DFT results

Cu2CdI4 (I-42m, tetragonal)
functional: optB86b-vdW
calculated band gap: 1.2 eV

AlZrTe (Cmcm)
functional: PBE
mass density: 5.09 g/cm3
energy above the lowest-energy combination of other phases: 175 meV per atom
crystal binding energy relative to isolated atoms: 4.57 eV/atom
density of states at the Fermi level: 0.53 per eV per atom

TaTeSe (R3m, rhombohedral)
functional: optB86b-vdW
formation energy from the elements: -0.6 eV/atom

phoenicochroite (Pb2CrO5)
functional: r2SCAN
net magnetic moment μ: 0.0 μB per atom

MoS2 grown at 650 °C with anion share 0.7, incorporating 15% WS2 and 10^19.7 phosphorus atoms per cm³
functional: r²SCAN
remark: in holes, at the solubility limit
log10 of the doping limit in cm⁻³: 17.08

BaScSb (I4/mmm, tetragonal)
functional: r²SCAN+rVV10
mass density: 5.16 g/cm3
energy above the lowest-energy combination of other phases: 53 meV per atom
crystal binding energy relative to isolated atoms: 4.07 eV/atom
density of states at the Fermi level: 0.64 per eV per atom

KYTe2 (R-3m, rhombohedral), H_{i}
functional: the study of a defect in HSE06 (on r²SCAN+rVV10's structures)
HSE06 donor charge transition level below the conduction band minimum: 0.98 eV
HSE06 acceptor ionisation energy of the defect, measured from the top of the valence band: 0.99 eV
HSE06 ionization energy of the deepest defect level, measured from the nearer band edge: 0.98 eV

H in Rh with 10 ppm Ir at 175 °C and −1.5 GPa
functional: PBE with harmonic solubility and trapping
remark: positive pressure is hydrostatic tension
log10 K_S,eff (K_S,eff in mol m⁻³ Pa^−½): -3.12

Ti2Sb (I4/mmm), (001) surface
functional: PET-MAD
non-dissociative CH4 adsorption energy for structures optimised and evaluated with a machine-learning interatomic potential: -0.14 eV
MLIP energy of adjacent coadsorbed CH4 fragments (MLIP-relaxed structures): 1.82 eV

Hf3Ta (Fm-3m, cubic)
functional: r2SCAN
formation energy from the elements: 0.2 eV/atom

CuZrTe2 (P-3m1, trigonal)
functional: r²SCAN+rVV10
formation energy from the elements: -0.6 eV/atom

SnP (I4mm)
functional: r2SCAN
formation energy from the elements: 0.0 eV/atom